Calculated properties

r2SCAN-D4//ωB97X-D3(BJ) run on gas-phase dissociative electron attachment e⁻ + GaMe2(StBu) → GaMe(StBu) + CH3⁻ (remark: not checked against measurements) finished: thermochemical threshold Eth(0 K) = 3.00 eV
ωB97M-V//r2SCAN+rVV10 run on ScF3(100) at its fivefold site, reaction Sc(CH3)2* + F* + CH4(g) → Sc(CH3)3* + HF(g) at a top Sc atom (originally bonded to 5 F), 1.62 nm² cell (remark: not checked against measurements) finished: reaction energy of the ligand's uptake = 2.67 eV